DFT results

Formula; Case; Method; Remark; Result
amorphous In-Zn oxide (In:Zn = 1:3); "O atom (bonded to 2 In and 3 Zn; to 1 In and 3 Zn without the defect; 3.81 Å from the defect) at interstitial H (charge -1; as a hydroxyl; nearest metals In at 2.6 Å, Zn at 2.7 Å, In at 2.7 Å, Zn at 2.9 Å and Zn at 2.9 Å)"; LAK on r2SCAN geometries; "such values missed their lab check; a learned potential made the glass; it may ionize in a larger cell; metals trap two of the electrons, and in HSE06 such forms are almost never as stable as charge +1; includes a lasting rearrangement of the glass"; ¹⁷O quadrupolar coupling constant C_Q -2.76 MHz
amorphous indium gallium zinc oxide with an atomic ratio of In:Ga:Zn = 3:1:1; "O atom (bonded to 2 In and 1 Zn; 2.99 Å from the defect) at an O vacancy holding two H (charge +2; as one H on metal and a hydroxyl; the missing O was bonded to 3 In and 1 Zn; nearest metals In at 2.1 Å, In at 2.2 Å, Zn at 2.7 Å, In at 2.7 Å and Zn at 2.9 Å)"; LAK on r2SCAN geometries; "such values missed their lab check; a learned potential made the glass"; ¹⁷O quadrupolar coupling constant C_Q 3.96 MHz
amorphous indium gallium zinc oxide with an atomic ratio of In:Ga:Zn = 5:1:3; "O atom (bonded to 2 In and 2 Zn; 2.92 Å from the defect) at two interstitial H from a split H2 (charge 0; as one H on metal and a hydroxyl; the metals nearest to either H are Zn at 1.7 Å, Zn at 2.0 Å, In at 2.5 Å, In at 2.6 Å and In at 2.6 Å)"; LAK on r2SCAN geometries; "such values missed their lab check; a learned potential made the glass"; ¹⁷O quadrupolar coupling constant C_Q 3.43 MHz
amorphous GaZnO_x (Ga/Zn = 2/1); "O atom (bonded to 3 Ga; 3.69 Å from the defect) at interstitial H (charge +1; as a hydroxyl; nearest metals Zn at 2.3 Å, Ga at 2.4 Å, Zn at 2.8 Å, Ga at 3.0 Å and Ga at 3.1 Å)"; HSE06 on r2SCAN geometries; "such values missed their lab check; a learned potential made the glass"; ¹⁷O quadrupolar coupling constant C_Q 6.14 MHz
amorphous In-Zn oxide (In:Zn = 2:1); "O atom (bonded to 3 In; to 3 In and 1 Zn without the defect; 2.39 Å from the defect) at interstitial H (charge -1; as H on metal; nearest metals In at 1.7 Å, Zn at 1.8 Å, In at 2.1 Å, In at 3.3 Å and In at 3.4 Å)"; HSE06 on r2SCAN geometries; "such values missed their lab check; a learned potential made the glass; usually not the lowest form at this charge"; ¹⁷O quadrupolar coupling constant C_Q 5.69 MHz
amorphous indium gallium zinc oxide with an atomic ratio of In:Ga:Zn = 1:2:1; O atom (bonded to 1 In, 1 Ga and 2 Zn at 1.88 to 2.32 Å) (the higher in coupling of 2 such), defect-free, quenched sample 5; DFT (r2SCAN); "such values missed their lab check; a learned potential made the glass"; "¹⁷O quadrupolar coupling constant C_Q -2.03 MHz; electric field gradient asymmetry parameter 0.77"
amorphous GaZnO_x (Ga/Zn = 5/1); "O atom (bonded to 3 Ga; 3.65 Å from the defect) at an O vacancy (charge +2; the missing O was bonded to 3 Ga; nearest metals Ga at 2.2 Å, Ga at 2.3 Å, Ga at 2.4 Å, Ga at 2.9 Å and Ga at 3.3 Å)"; LAK on r2SCAN geometries; "such values missed their lab check; a learned potential made the glass"; ¹⁷O quadrupolar coupling constant C_Q 5.69 MHz
amorphous InGaZnO4; "O atom (bonded to 1 In and 2 Ga; 2.65 Å from the defect) at an O vacancy holding one H (charge -1; as H on metal; the missing O was bonded to 1 In, 2 Ga and 1 Zn; nearest metals Ga at 1.5 Å, Zn at 1.7 Å, In at 2.4 Å, Ga at 2.5 Å and Ga at 2.9 Å)"; LAK on r2SCAN geometries; "such values missed their lab check; a learned potential made the glass; it may ionize in a larger cell; metals trap two of the electrons, and in HSE06 such forms are almost never as stable as charge +1"; ¹⁷O quadrupolar coupling constant C_Q 4.35 MHz
amorphous indium gallium zinc oxide with an atomic ratio of In:Ga:Zn = 2:1:2; "O atom (bonded to 2 Ga and 2 Zn; to 1 In, 1 Ga and 2 Zn without the defect; 2.49 Å from the defect) at an O vacancy (charge 0; the missing O was bonded to 2 Ga and 1 Zn; nearest metals Ga at 1.3 Å, Zn at 1.9 Å, Ga at 2.7 Å, Zn at 2.8 Å and In at 3.4 Å)"; HSE06 on r2SCAN geometries; "such values missed their lab check; a learned potential made the glass; includes a lasting rearrangement of the glass"; ¹⁷O quadrupolar coupling constant C_Q 3.75 MHz
amorphous InZnO_x (In/Zn = 1/2); O atom (bonded to 1 In and 3 Zn at 1.94 to 2.17 Å), defect-free, quenched sample 4; HSE06 on r2SCAN geometries; "such values missed their lab check; a learned potential made the glass"; ¹⁷O quadrupolar coupling constant C_Q 3.00 MHz
amorphous InGaO_x (In/Ga = 3/1); "O atom (bonded to 4 In; 3.13 Å from the defect) at an O vacancy holding two H (charge 0; as two H on metals; the missing O was bonded to 3 In and 1 Ga; nearest metals In at 2.1 Å, Ga at 2.2 Å, In at 2.3 Å, In at 2.4 Å and In at 3.3 Å)"; LAK on r2SCAN geometries; "such values missed their lab check; a learned potential made the glass"; ¹⁷O quadrupolar coupling constant C_Q -1.65 MHz
amorphous indium gallium zinc oxide with an atomic ratio of In:Ga:Zn = 3:1:2; "O atom (bonded to 1 Ga and 2 Zn; 2.85 Å from the defect) at an O vacancy (charge +2; the missing O was bonded to 2 In, 1 Ga and 1 Zn; nearest metals In at 2.0 Å, Ga at 2.1 Å, In at 2.6 Å, Zn at 2.8 Å and Zn at 3.2 Å)"; LAK on r2SCAN geometries; "such values missed their lab check; a learned potential made the glass; includes a lasting rearrangement of the glass"; ¹⁷O quadrupolar coupling constant C_Q 3.96 MHz